With r2SCAN, we obtain for Sc3NbPd12 intermetallic (space group #229) (spin-orbit: if heavy) a r2SCAN resistivity of a square wire of width 8 nm at 300 K, including any spin-orbit correction of 29.6 μΩ-cm.